DFT results

We ran r²SCAN molecular dynamics on the antimony recoil atom in gallium antimonide (GaSb) (#216) (bonded to 4 Ga, 144-atom cell at 0 K, kicked about 3° off [-1-1-1], 3° from pointing at a bonded neighbour, on a line that passes 0.1 Å from the Ga atom 2.6 Å ahead, one trajectory after a recoil of 8.29 eV) and found that its E_pot(t = 78.62 fs) − E_pot(perfect crystal) is 3.24 eV, its E_pot(t = 116.84 fs) − E_pot(perfect crystal) is 5.49 eV, its E_pot(t = 172.91 fs) − E_pot(perfect crystal) is 6.15 eV, its E_pot(t = 255.41 fs) − E_pot(perfect crystal) is 5.96 eV, its E_pot(t = 382.91 fs) − E_pot(perfect crystal) is 5.81 eV and its E_pot(t = 577.91 fs) − E_pot(perfect crystal) is 5.61 eV.

When the nitrogen recoil atom in Si2N2O (sinoite structure, axes c < b < a, bonded to 3 Si, 200-atom cell at 0 K, kicked along [-0.82 0.89 1], 38° from pointing at a bonded neighbour, on a line that passes 1.0 Å from the O atom 2.5 Å ahead, one trajectory after a recoil of 20.6 eV) is calculated with r²SCAN molecular dynamics, the E_pot(t = 294.42 fs) − E_pot(perfect crystal) is 13.53 eV.

We ran PBEsol on r²SCAN geometries on a recoiling N atom in BN (F-43m) (bonded to 4 B, 184-atom cell at 0 K, kicked along [0.75 0.4 1], 54° from pointing at a bonded neighbour, on a line that passes 0.9 Å from the N atom 2.4 Å ahead, one trajectory after a recoil of 32.6 eV) (remark: not checked against measurements) and found that its maximum potential energy along the trajectory relative to the perfect crystal is 25.20 eV.